Computed values

Si: silicon with 1 H added and 2 Si removed, in charge state −1, structure 535d73 was studied in r2SCAN, where its energy from the start equals -0.73 eV.